Calculations on neutral Pd_Mg in PdPt₆Mg in Fm-3m, no. 225 (32-atom cell, from the pure elements) with r2SCAN+SOC (remark: doubtful) yield a formation energy of 2.42 eV.
With HSE06, we obtain for neutral Mg_Zn (site 1 of 3) in ordered Mg₀.₂₅Zn₀.₇₅S₀.₂₅Se₀.₇₅ in Cm, no. 8 (32-atom cell, from the pure elements) (remark: doubtful: it includes the strain energy of another functional's geometry) a formation energy of -1.04 eV.
With SCAN, we obtain for neutral v_Ge (next to 4 Si) in Ge₃Si₂C in I-4m2, no. 119 (54-atom cell, from the pure elements) (remark: doubtful: it includes the strain energy of another functional's geometry) a formation energy of 1.98 eV.
Calculations on neutral Ir_Cu in Al₂CuIr in Fm-3m, no. 225 (32-atom cell, from the pure elements) with r2SCAN yield a formation energy of -1.73 eV.
With PBEsol, we obtain for neutral Liᵢ in Fe₂TiBa₃O₉ in P-3m1, no. 164 (30-atom cell, from the pure elements) a formation energy of -0.67 eV.
Calculations on a neutral P-on-As antisite (site 4 of 5) in InAl7PAs7 in Cm (32-atom cell, from the pure elements) with HSE06 (remark: doubtful: it includes the strain energy of another functional's geometry) yield a formation energy of -0.09 eV.
With MS-B86bl, we obtain for neutral P_As in Ba₃As₂P in P-62m, no. 189 (36-atom cell, from the pure elements) (remark: doubtful: it includes the strain energy of another functional's geometry) a formation energy of 0.13 eV.
With PBEsol, we obtain for neutral v_Ag (next to 10 Ag and 2 Pt) in Ag₇Pt in Fm-3m, no. 225 (32-atom cell, Pt-rich) a formation energy of 1.17 eV.
With MACE-MPA-0 (machine-learned potential), we obtain for neutral v_Y in Ni₃PtY₂Si₄ in P-4m2, no. 115 (30-atom cell, from the pure elements) a formation energy of 4.24 eV.
With PBEsol, we obtain for neutral v_La in SnLa₂CaN in P4/mmm, no. 123 (30-atom cell, from the pure elements) a formation energy of 1.68 eV.
Calculations on neutral Tlᵢ in Au₃TlO₆ in C2/m, no. 12 (30-atom cell, from the pure elements) with r2SCAN+D3(BJ) yield a formation energy of 2.35 eV.
With PBEsol, we obtain for neutral Si_Ni in Ni₂CoTi₂Si₄ in P-3m1, no. 164 (36-atom cell, from the pure elements) a formation energy of 1.98 eV.
With HSE06, we obtain for neutral Pd_Cu in Cu₂PdPt₈ in P-1, no. 2 (33-atom cell, from the pure elements) (remark: doubtful: it includes the strain energy of another functional's geometry) a formation energy of 0.37 eV.
Calculations on neutral v_Sc in Hf₅Sc₃N₈ in R-3m, no. 166 (32-atom cell, from the pure elements) with r2SCAN+SOC (remark: doubtful: it includes the strain energy of another functional's geometry) yield a formation energy of 3.24 eV.
Calculations on a neutral Ni vacancy (site 3 of 3) in La2Ni4GaSi3 in P-4m2 (30-atom cell, from the pure elements) with r2SCAN yield a formation energy of 1.32 eV.
With HSE06, we obtain for a neutral Rh vacancy in Ba5RhAu2 in Pbam (32-atom cell, from the pure elements) (remark: doubtful: it includes the strain energy of another functional's geometry) a formation energy of 1.15 eV.